Relaxed structures from a DFT study of In on Hf's site near the interface of amorphous HfO2 on amorphous InGaZn4O7

They can include metastable forms and reference structures, such as a clean host or a free molecule. Learned potentials proposed many of the starting structures, and made any amorphous part.

A periodic cell (Ga11Hf39In12O157Zn44, charge +1), relaxed in r2SCAN:
263
Lattice="11 0 0 0 11 0 0 0 26.5684" pbc="T T T"
O 7.069 0.724 0.142
O 2.951 6.697 0.584
O 10.865 7.051 0.606
O 4.346 0.381 0.787
In 1.775 2.504 0.782
O 9.586 9.518 0.888
Zn 5.716 1.938 0.996
Zn 10.904 10.972 0.97
O 6.31 9.026 1.085
Zn 7.216 7.176 1.151
O 1.5 4.512 1.331
O 1.685 9.975 1.279
O 6.125 5.543 1.422
Zn 2.497 8.317 1.554
In 7.829 10.418 1.662
Zn 4.345 6.078 1.886
O 0.072 1.716 1.972
Zn 10.082 7.955 2.18
Zn 3.042 10.98 2.278
O 2.741 1.881 2.55
O 5.695 2.79 2.681
O 8.905 4.067 2.658
Zn 6.924 4.263 2.666
Ga 9.542 2.395 2.829
O 8.335 7.288 2.793
O 3.963 7.793 2.807
O 8.572 0.848 2.921
Zn 5.386 8.968 2.942
Zn 1.461 5.134 3.13
O 3.547 5.37 3.55
O 0.126 6.515 3.619
In 3.876 3.238 3.7
O 6.88 9.915 3.654
Zn 1.108 1.871 3.762
O 10.189 9.182 3.895
O 4.074 10.474 3.866
In 9.022 5.71 4.102
Zn 9.7 0.073 4.415
Zn 5.782 0.389 4.412
O 1.795 3.614 4.394
Zn 8.187 8.715 4.526
O 10.222 2.004 4.603
O 7.067 4.865 4.567
O 2.158 8.389 4.57
Ga 3.518 6.964 4.657
Ga 0.362 7.999 4.738
O 1.503 0.362 5.064
O 4.997 2.114 5.123
Ga 2.813 10.031 5.16
Zn 6.421 3.371 5.531
O 5.091 7.481 5.498
O 8.246 7.176 5.675
O 10.07 5 5.844
Zn 1.073 4.704 5.863
Zn 6.49 6.169 6.019
O 8.835 10.405 6.037
Zn 9.633 3.1 6.155
O 2.46 6.128 6.196
O 5.991 10.89 6.376
Ga 1.19 1.36 6.598
O 0.092 7.944 6.553
O 7.812 2.438 6.723
Zn 5.389 8.989 6.716
Zn 4.659 1.312 6.841
Ga 7.681 0.523 6.942
O 0.551 3.045 6.934
O 5.395 4.591 6.874
O 3.372 9.523 6.866
In 9.476 6.587 7.328
Zn 10.195 9.612 7.285
O 2.843 1.158 7.454
Zn 3.723 5.3 7.513
Zn 1.986 7.688 7.539
O 0.061 0.353 7.658
O 7.69 5.511 8.013
O 6.35 8.341 8.307
In 6.608 3.689 8.442
O 5.253 2.069 8.53
Ga 2.69 10.49 8.47
O 7.695 0.291 8.747
Zn 0.673 3.91 8.723
O 10.733 5.606 8.723
O 9.405 8.442 8.702
O 3.485 6.922 8.812
O 1.463 9.135 8.786
O 2.642 4.181 8.89
Zn 3.302 2.372 9.232
Ga 0.238 0.946 9.41
Zn 4.648 8.374 9.424
In 6.773 6.48 9.603
O 4.212 10.271 9.596
Zn 5.746 0.591 9.667
O 10.695 2.622 9.806
In 7.717 9.371 9.784
O 2.032 0.785 9.852
O 5.369 4.922 10.033
In 10.95 8.968 10.271
Zn 8.291 1.359 10.446
O 7.382 3.124 10.423
O 10.102 10.909 10.37
In 3.311 5.544 10.456
Ga 10.314 5.927 10.464
O 6.077 8.028 10.825
O 8.463 6.133 10.879
O 4.088 2.096 11.046
O 0.563 7.143 11.037
O 6.92 0 11.105
Zn 5.584 3.368 11.368
O 8.958 8.882 11.479
In 3.325 10.985 11.541
Zn 8.445 4.276 11.632
O 10.447 4.558 11.716
Zn 10.784 2.623 11.768
O 1.577 9.806 11.919
O 2.315 4.604 12.081
O 3.719 6.942 12.05
Zn 2.055 7.967 12.169
O 9.103 1.597 12.314
Zn 9.444 10.625 12.257
Zn 2.751 2.667 12.4
Zn 8.325 7.404 12.534
Ga 5.187 7.965 12.545
O 4.729 9.749 12.584
O 1.029 1.811 12.971
Zn 6.397 10.785 12.959
Zn 0.584 5.431 13.078
O 5.144 4.01 13.173
O 6.563 7.049 13.395
O 3.726 0.931 13.476
O 8.181 4.096 13.55
Zn 3.48 5.086 13.645
Zn 1.045 10.852 13.693
O 6.548 1.615 13.806
O 1.398 7.104 13.768
Ga 8.282 2.264 13.885
Zn 6.482 5.108 13.934
O 9.554 6.655 13.862
O 10.209 9.958 13.902
Zn 10.747 8.102 14.344
O 7.173 9.601 14.313
O 2.95 3.192 14.396
O 10.933 4.246 14.624
Zn 4.082 10.252 14.606
Hf 4.809 2.226 14.694
O 4.527 8.209 14.732
O 2.182 9.709 14.872
Hf 1.13 2.666 14.988
O 9.323 1.518 15.211
Hf 9.255 5.226 15.292
Hf 2.59 7.697 15.406
Hf 8.763 10.303 15.418
O 3.107 5.739 15.452
Hf 6.519 7.85 15.532
O 0.98 0.833 15.621
O 7.239 5.883 15.584
O 4.775 0.686 16.045
O 5.092 3.758 16.067
O 8.475 8.324 16.127
O 8.166 3.733 16.218
O 0.652 7.914 16.16
O 7.553 0.443 16.598
O 10.263 9.96 16.686
O 1.844 3.267 16.809
Hf 1.317 10.23 16.863
O 5.39 6.579 17.022
O 5.892 9.104 17.047
Hf 3.37 4.614 17.145
O 9.753 5.98 17.069
Hf 8.738 2.066 17.248
O 2.914 8.762 17.168
Hf 6.582 4.715 17.351
Hf 10.127 7.962 17.499
Hf 5.844 0.071 17.692
O 1.962 0.626 18.11
O 10.26 3.468 18.056
Hf 4.469 7.938 18.183
O 10.156 1.001 18.334
O 2.949 6.231 18.323
O 7.279 2.912 18.375
Hf 0.932 2.239 18.513
O 4.888 4.295 18.516
O 7.675 5.863 18.748
O 0.423 9.272 18.683
O 8.759 8.668 18.929
O 4.706 9.9 19.002
O 7.483 0.329 19.075
Hf 9.595 5.079 19.141
O 5.091 1.524 19.246
O 2.328 3.794 19.185
O 0.153 6.639 19.16
Hf 9.334 10.613 19.627
O 5.538 7.344 19.844
Hf 1.794 5.676 20.033
Hf 4.172 3.26 20.11
Hf 7.622 7.545 20.155
Hf 7.221 2.052 20.363
O 0.706 1.921 20.512
O 8.673 3.639 20.458
Hf 1.116 8.906 20.466
Hf 4.39 0.029 20.603
O 10.97 4.6 20.697
O 2.674 7.543 20.66
O 2.445 10.367 20.783
O 8.981 1.167 20.92
O 8.964 6.352 20.904
O 5.904 3.545 21.098
O 10.876 10.409 21.095
O 3.386 1.723 21.28
O 3.441 4.917 21.278
O 8.405 9.551 21.311
O 6.175 0.576 21.505
Hf 10.144 2.745 21.52
Hf 4.66 7.414 21.713
O 4.833 9.431 21.823
O 6.777 7.86 22.047
O 10.927 7.972 21.999
Hf 1.64 0.795 22.052
O 1.292 5.856 22.327
Hf 10.111 5.871 22.472
Hf 6.78 9.932 22.51
O 7.65 2.547 22.786
O 1.519 2.948 22.855
O 5.569 6.007 22.915
Hf 6.426 4.175 22.978
Hf 9.959 9.967 22.951
O 10.779 1.117 23.052
Hf 2.656 4.503 23.136
O 10.171 3.922 23.203
O 1.369 9.746 23.164
O 3.437 7.622 23.347
Hf 1.407 7.658 23.433
O 8.168 5.529 23.451
O 4.481 3.58 23.572
O 8.213 10.931 23.645
O 8.863 8.321 23.794
O 2.639 0.745 23.948
Hf 7.096 7.19 24.153
O 6.199 9.02 24.315
O 10.789 6.644 24.406
O 5.574 0.907 24.557
Hf 7.609 1.599 24.588
Hf 0.251 2.511 24.601
O 2.419 5.79 24.738
Hf 3.971 2.099 24.85
O 10.644 9.857 24.929
O 6.984 3.712 25.016
Zn 8.953 4.268 24.955
Hf 1.85 10.317 25.241
O 9.334 2.185 25.265
O 2.151 3.164 25.321
Hf 3.741 7.383 25.362
O 1.598 8.203 25.376
O 5.526 6.524 25.486
O 10.764 4.25 25.748
Hf 9.893 8.135 25.652
O 3.729 9.361 25.697
In 5.634 10.201 25.94
O 0.764 0.98 26.012
O 8.121 7.202 25.994
Zn 5.761 4.691 26.227
Hf 1.03 5.678 26.31
O 3.232 0.833 26.499
O 4.656 3.123 26.465

A periodic cell (Ga11Hf39In12O157Zn44, charge +1), relaxed in r2SCAN:
263
Lattice="11 0 0 0 11 0 0 0 26.5684" pbc="T T T"
O 4.384 8.498 0.261
O 10.932 7.112 0.55
O 2.919 6.437 0.702
In 1.488 2.479 0.85
O 9.711 9.496 0.865
Zn 7.376 7.051 1.147
O 6.8 8.882 1.067
Zn 0.172 10.761 1.054
O 6.189 5.517 1.332
Zn 5.969 1.748 1.363
O 1.245 4.434 1.49
Zn 2.858 8.338 1.528
O 1.869 9.947 1.543
In 7.982 10.495 1.613
O 5.206 10.966 1.656
O 10.879 1.544 2.032
Zn 4.437 6.024 1.988
Zn 3.344 0.032 2.189
Zn 10.164 7.927 2.183
O 7.825 1.424 2.338
O 2.648 1.836 2.478
O 5.422 3.189 2.532
Zn 5.542 9.102 2.604
O 8.908 4.102 2.686
Zn 6.94 4.313 2.709
Ga 9.328 2.34 2.788
O 8.445 7.217 2.79
O 4.237 7.764 2.949
Zn 1.487 5.143 3.224
O 3.475 5.373 3.614
O 7.074 9.947 3.633
Zn 1.008 1.817 3.72
In 3.762 3.191 3.727
O 0.131 6.485 3.652
O 10.262 9.154 3.914
O 3.999 10.562 4.048
In 9.063 5.691 4.13
Zn 5.803 0.249 4.363
O 1.74 3.497 4.448
O 9.984 1.863 4.528
Zn 8.237 8.727 4.55
O 7.093 4.862 4.616
O 2.194 8.332 4.586
Ga 3.607 6.988 4.665
Zn 10.168 10.925 4.735
Ga 0.411 7.934 4.767
O 5.056 2.06 5.02
O 1.276 0.277 5.098
Ga 2.739 10.004 5.188
Zn 6.402 3.343 5.501
O 8.28 7.174 5.677
O 5.058 7.355 5.747
Zn 1.068 4.677 5.911
O 10.065 4.952 5.87
Zn 9.586 3.056 6.117
Zn 6.539 6.125 6.105
O 8.906 10.351 6.105
O 2.415 6.087 6.24
O 6.019 10.84 6.382
Ga 1.195 1.353 6.636
O 0.104 7.919 6.577
O 7.792 2.405 6.731
Zn 5.377 8.98 6.739
Zn 4.688 1.294 6.757
Ga 7.705 0.485 6.93
O 0.486 3.002 6.932
O 5.367 4.497 6.876
O 3.299 9.466 6.901
In 9.479 6.569 7.337
O 2.866 1.12 7.385
Zn 10.241 9.559 7.389
Zn 3.73 5.303 7.487
Zn 2.007 7.678 7.545
O 0.082 0.327 7.694
O 7.636 5.526 7.973
In 6.591 3.656 8.427
O 6.361 8.348 8.35
O 5.237 2.021 8.495
Ga 2.671 10.466 8.465
O 7.712 0.274 8.745
Zn 0.657 3.893 8.724
O 10.704 5.576 8.738
O 3.489 6.913 8.837
O 9.414 8.388 8.757
O 1.437 9.116 8.819
O 2.621 4.16 8.875
Zn 3.327 2.368 9.197
Ga 0.236 0.942 9.434
Zn 4.642 8.368 9.444
Zn 5.758 0.544 9.609
In 6.742 6.473 9.605
O 4.2 10.261 9.593
O 2.044 0.795 9.817
O 10.677 2.614 9.812
In 7.722 9.353 9.797
O 5.348 4.908 10.021
In 10.954 8.957 10.325
Zn 8.276 1.365 10.422
O 7.371 3.13 10.408
In 3.291 5.526 10.444
O 10.106 10.895 10.384
Ga 10.288 5.93 10.468
O 8.434 6.138 10.876
O 6.05 8.011 10.858
O 4.072 2.118 11.036
O 0.55 7.12 11.077
O 6.909 10.996 11.089
Zn 5.576 3.371 11.362
In 3.323 0.005 11.514
O 8.945 8.881 11.504
Zn 8.416 4.285 11.635
O 10.415 4.567 11.726
Zn 10.766 2.643 11.77
O 1.584 9.81 11.916
O 2.284 4.61 12.067
O 3.71 6.904 12.095
Zn 2.068 7.971 12.177
Zn 9.412 10.646 12.244
O 9.079 1.616 12.291
Zn 2.741 2.688 12.39
Zn 8.296 7.4 12.545
Ga 5.165 7.968 12.57
O 4.706 9.764 12.583
Zn 6.381 10.801 12.934
O 1.016 1.842 12.968
Zn 0.56 5.47 13.066
O 5.137 4.033 13.159
O 3.693 0.959 13.449
O 6.541 7.042 13.417
O 8.174 4.125 13.559
Zn 3.481 5.152 13.599
Zn 1.044 10.888 13.682
O 6.531 1.637 13.769
O 1.383 7.137 13.779
Ga 8.264 2.293 13.859
O 9.545 6.68 13.875
O 10.207 9.995 13.877
Zn 6.477 5.104 13.974
Zn 10.736 8.143 14.319
O 7.155 9.601 14.271
O 2.948 3.228 14.383
O 10.932 4.29 14.632
Zn 4.071 10.28 14.581
Hf 4.801 2.265 14.671
O 4.507 8.233 14.714
O 2.178 9.747 14.873
Hf 1.132 2.713 14.982
O 9.315 1.549 15.175
Hf 9.277 5.274 15.336
O 3.104 5.779 15.425
Hf 2.569 7.737 15.418
Hf 8.732 10.346 15.358
Hf 6.502 7.862 15.519
O 0.972 0.877 15.599
O 7.259 5.913 15.609
O 4.745 0.701 15.995
O 5.102 3.786 16.031
O 8.461 8.367 16.104
O 8.194 3.777 16.225
O 0.63 7.985 16.151
O 7.507 0.495 16.502
O 10.223 10.035 16.635
O 1.838 3.332 16.806
Hf 1.294 10.295 16.859
O 5.363 6.582 17.006
O 5.865 9.118 16.999
Hf 3.385 4.661 17.11
O 9.811 6.044 17.119
Hf 8.719 2.075 17.207
O 2.887 8.791 17.188
Hf 6.595 4.738 17.367
Hf 10.079 8.051 17.458
Hf 5.829 0.086 17.639
O 1.931 0.711 18.082
O 10.243 3.533 18.058
Hf 4.457 7.939 18.184
O 10.146 1.055 18.298
O 7.226 2.88 18.307
O 2.958 6.244 18.314
Hf 0.9 2.324 18.513
O 4.879 4.288 18.497
O 0.308 9.405 18.646
O 7.679 5.837 18.744
O 8.732 8.672 18.916
O 7.502 0.309 18.957
O 4.723 9.893 18.956
O 5.074 1.509 19.184
O 2.299 3.814 19.229
Hf 9.563 5.122 19.181
O 0.267 6.849 19.325
Hf 9.351 10.607 19.557
O 5.611 7.42 19.828
Hf 4.166 3.248 20.08
Hf 1.832 5.686 20.086
Hf 7.189 1.997 20.26
Hf 7.64 7.68 20.283
O 8.63 3.64 20.356
Hf 1.059 8.782 20.368
O 0.603 2.008 20.517
O 2.376 10.325 20.543
Hf 4.337 10.987 20.537
O 2.742 7.585 20.619
O 10.925 4.683 20.743
O 8.953 1.129 20.839
O 8.95 6.4 20.965
O 5.885 3.399 21.11
O 10.867 10.357 21.053
O 3.311 1.684 21.169
O 3.573 5.019 21.195
O 8.347 9.529 21.284
O 6.168 0.51 21.363
Hf 9.977 2.749 21.567
Hf 4.677 7.401 21.669
Hf 1.562 0.724 21.822
O 4.679 9.459 21.887
O 6.696 8.009 22.139
O 10.949 8.001 22.06
O 1.386 5.956 22.311
Hf 10.216 5.924 22.475
O 5.798 5.897 22.624
O 7.905 2.579 22.689
Hf 6.574 10.061 22.694
Hf 9.872 9.86 22.836
O 10.829 1.159 22.959
O 1.718 3.292 22.973
Hf 6.506 4.059 22.952
O 1.656 9.734 22.991
O 10.315 3.952 23.201
Hf 2.953 4.73 23.154
O 3.552 7.197 23.356
O 8.289 5.466 23.509
Hf 1.536 7.727 23.462
O 4.603 3.538 23.637
O 8.273 10.869 23.587
O 2.368 1.025 23.757
O 8.842 8.237 23.764
O 5.747 0.784 24.058
Hf 7.074 7.116 24.098
O 6.037 8.903 24.447
Hf 0.553 2.48 24.488
O 10.964 6.733 24.476
Hf 7.696 1.467 24.663
O 10.797 9.649 24.718
Hf 4.094 1.853 24.816
Zn 9.105 4.103 24.833
O 2.434 5.661 24.901
O 7.16 3.565 24.985
Hf 1.867 10.45 24.98
O 9.511 2.154 25.105
O 5.588 6.113 25.258
O 2.198 8.436 25.264
Hf 3.877 7.136 25.516
O 2.402 2.894 25.596
Hf 9.847 8.1 25.636
O 3.661 0.053 25.745
O 10.967 4.102 25.723
O 8.144 7.055 25.924
O 0.796 0.867 26.035
In 5.558 10.093 26.166
Zn 5.901 4.426 26.264
O 7.252 0.433 26.36
O 5.154 2.629 26.359
Hf 1.066 5.617 26.436

A periodic cell (Ga11Hf39In12O157Zn44, charge +1), relaxed in r2SCAN:
263
Lattice="11 0 0 0 11 0 0 0 26.5684" pbc="T T T"
O 6.993 0.804 0.118
O 4.116 0.764 0.235
O 10.721 7.118 0.616
Zn 10.612 0.19 0.731
In 1.617 2.68 0.75
O 2.918 6.792 0.727
O 1.135 9.88 0.735
O 9.385 9.621 0.802
Zn 5.638 2.039 0.926
O 6.183 9.124 1.082
Zn 7.169 7.249 1.175
O 1.418 4.646 1.329
O 6.163 5.561 1.422
In 7.706 10.521 1.654
O 10.981 1.795 1.905
Zn 4.36 5.965 1.891
O 2 9.91 1.916
Zn 3.444 0.245 1.967
Zn 10.009 8.133 2.136
Zn 2.656 8.167 2.079
O 2.7 1.974 2.411
O 5.669 2.78 2.667
O 8.882 4.123 2.656
Zn 6.899 4.27 2.689
Ga 9.504 2.455 2.849
O 8.307 7.371 2.802
O 8.524 0.915 2.916
O 4.266 7.611 3.012
Zn 5.455 9.001 2.969
Zn 1.444 5.127 3.165
O 3.52 5.304 3.562
O 0.124 6.509 3.63
Zn 1.098 1.81 3.666
In 3.846 3.204 3.697
O 6.93 9.962 3.679
O 4.135 10.524 3.709
O 10.228 9.215 3.858
In 9.025 5.759 4.084
Zn 9.674 0.092 4.369
Zn 5.817 0.419 4.413
O 1.764 3.555 4.38
O 2.224 8.35 4.4
Zn 8.214 8.74 4.539
O 10.229 2.004 4.582
O 7.074 4.884 4.589
Ga 3.626 6.862 4.736
Ga 0.404 8.012 4.686
O 1.554 0.385 5
Ga 2.847 10.04 4.997
O 4.998 2.109 5.113
Zn 6.419 3.378 5.531
O 8.301 7.197 5.672
O 5.105 7.382 5.713
Zn 1.072 4.684 5.845
O 10.075 5 5.833
O 8.857 10.409 6.015
Zn 9.641 3.102 6.142
Zn 6.571 6.14 6.124
O 2.476 6.103 6.19
O 6.006 10.89 6.376
Ga 1.22 1.366 6.543
O 0.16 7.97 6.504
O 7.822 2.434 6.71
Zn 5.387 9.003 6.746
O 3.358 9.55 6.741
Zn 4.681 1.322 6.842
Ga 7.702 0.521 6.931
O 0.559 3.036 6.925
O 5.385 4.52 6.897
Zn 10.237 9.617 7.247
In 9.522 6.598 7.311
O 2.859 1.178 7.429
Zn 3.747 5.298 7.532
Zn 2.028 7.697 7.51
O 0.107 0.349 7.62
O 7.668 5.541 7.966
O 6.384 8.363 8.327
Ga 2.706 10.502 8.408
O 5.266 2.049 8.543
In 6.612 3.679 8.454
O 7.728 0.293 8.736
Zn 0.684 3.901 8.712
O 10.733 5.592 8.712
O 9.455 8.446 8.669
O 3.508 6.922 8.805
O 1.509 9.135 8.757
O 2.647 4.184 8.904
Zn 3.314 2.372 9.228
Ga 0.255 0.946 9.376
Zn 4.666 8.371 9.443
O 4.221 10.268 9.548
In 6.778 6.484 9.602
Zn 5.77 0.562 9.653
O 2.048 0.782 9.823
O 10.701 2.614 9.794
In 7.758 9.369 9.768
O 5.378 4.922 10.038
In 10.992 8.972 10.243
O 10.128 10.903 10.346
Zn 8.306 1.36 10.437
O 7.392 3.127 10.424
In 3.315 5.548 10.465
Ga 10.332 5.928 10.455
O 6.093 8.026 10.836
O 8.477 6.13 10.859
O 4.085 2.103 11.048
O 0.595 7.141 10.999
O 6.943 10.99 11.095
Zn 5.584 3.366 11.374
O 8.991 8.872 11.46
In 3.331 10.991 11.514
Zn 8.46 4.28 11.629
O 10.461 4.557 11.707
Zn 10.795 2.616 11.757
O 1.581 9.814 11.904
O 3.721 6.969 12.021
O 2.332 4.606 12.103
Zn 2.058 7.974 12.159
Zn 9.472 10.617 12.24
O 9.114 1.589 12.303
Zn 2.751 2.66 12.412
Zn 8.329 7.407 12.518
Ga 5.19 7.97 12.552
O 4.736 9.761 12.565
O 1.025 1.817 12.982
Zn 6.408 10.785 12.95
Zn 0.597 5.416 13.08
O 5.146 4.009 13.184
O 6.575 7.048 13.389
O 3.726 0.939 13.466
O 8.185 4.092 13.544
Zn 3.477 5.061 13.687
Zn 1.048 10.862 13.692
O 6.549 1.613 13.801
O 1.398 7.101 13.751
Ga 8.284 2.257 13.87
Zn 6.489 5.112 13.928
O 9.549 6.652 13.853
O 10.212 9.958 13.903
Zn 10.744 8.097 14.335
O 7.175 9.6 14.315
O 2.947 3.183 14.413
O 10.933 4.247 14.63
Zn 4.082 10.258 14.584
Hf 4.81 2.225 14.701
O 4.535 8.201 14.7
O 2.187 9.715 14.862
Hf 1.13 2.669 15.013
O 9.316 1.516 15.207
Hf 9.252 5.229 15.29
Hf 2.593 7.699 15.383
Hf 8.769 10.297 15.425
O 3.086 5.738 15.483
Hf 6.526 7.852 15.529
O 0.972 0.832 15.63
O 7.232 5.884 15.586
O 4.773 0.674 16.035
O 5.072 3.753 16.083
O 0.651 7.911 16.141
O 8.48 8.32 16.127
O 8.159 3.739 16.216
O 7.556 0.43 16.61
O 10.264 9.956 16.705
O 1.839 3.269 16.836
Hf 1.322 10.218 16.863
O 5.367 6.559 17.024
O 9.754 5.973 17.068
O 2.925 8.739 17.145
O 5.893 9.088 17.051
Hf 8.735 2.071 17.234
Hf 3.356 4.63 17.192
Hf 6.569 4.708 17.354
Hf 10.142 7.946 17.505
Hf 5.829 0.058 17.691
O 1.941 0.618 18.12
O 10.249 3.462 18.057
Hf 4.463 7.917 18.188
O 10.125 0.996 18.351
O 7.255 2.881 18.355
O 2.949 6.234 18.404
Hf 0.911 2.228 18.536
O 4.878 4.286 18.541
O 7.66 5.854 18.744
O 0.485 9.215 18.656
O 8.777 8.639 18.946
O 4.671 9.892 18.991
O 7.433 0.291 19.087
Hf 9.574 5.074 19.148
O 5.066 1.52 19.25
O 2.304 3.787 19.224
O 0.136 6.607 19.182
Hf 9.282 10.602 19.62
O 5.516 7.349 19.875
Hf 4.155 3.259 20.14
Hf 1.759 5.638 20.115
Hf 7.602 7.561 20.196
Hf 7.188 2.039 20.345
O 8.652 3.609 20.432
O 0.674 1.896 20.534
Hf 1.088 8.894 20.477
Hf 4.363 0.017 20.598
O 10.932 4.586 20.723
O 2.608 7.512 20.79
O 2.412 10.364 20.803
O 8.938 1.14 20.928
O 8.905 6.324 20.931
O 5.895 3.523 21.121
O 10.813 10.364 21.07
O 3.368 1.711 21.289
O 3.433 4.881 21.341
O 8.337 9.523 21.305
O 6.144 0.576 21.496
Hf 10.094 2.723 21.529
Hf 4.628 7.398 21.753
O 4.797 9.427 21.828
O 10.902 7.905 21.984
Hf 1.645 0.804 22.081
O 6.729 7.862 22.095
O 1.278 5.766 22.396
Hf 10.063 5.858 22.505
Hf 6.727 9.954 22.543
O 7.696 2.568 22.799
O 1.512 2.928 22.853
O 5.543 5.971 22.945
Hf 9.922 9.951 22.928
Hf 6.403 4.139 23.011
O 10.774 1.101 23.053
O 1.297 9.706 23.145
O 10.14 3.903 23.217
Hf 2.694 4.44 23.24
Hf 1.416 7.587 23.388
O 3.448 7.63 23.412
O 8.147 5.54 23.501
O 4.501 3.484 23.634
O 8.219 10.938 23.624
O 8.831 8.33 23.787
O 2.659 0.703 24.023
Hf 7.03 7.204 24.166
O 5.625 0.928 24.428
O 10.74 6.644 24.419
O 6.17 9.063 24.354
Hf 7.628 1.597 24.591
Hf 0.26 2.537 24.567
O 2.436 5.772 24.811
O 10.59 9.91 24.943
Hf 3.996 2.028 25.006
Zn 8.968 4.263 24.989
O 7.011 3.703 25.05
Hf 1.724 10.253 25.191
O 9.37 2.152 25.313
O 2.196 3.139 25.274
O 1.542 8.105 25.334
O 5.474 6.588 25.507
Hf 3.668 7.428 25.457
Hf 9.799 8.183 25.65
O 3.607 9.406 25.727
O 10.817 4.265 25.752
In 5.505 10.296 25.918
O 0.844 1.078 25.99
O 8.043 7.252 26.005
Zn 5.797 4.775 26.196
Hf 0.961 5.834 26.309
O 4.604 3.322 26.472
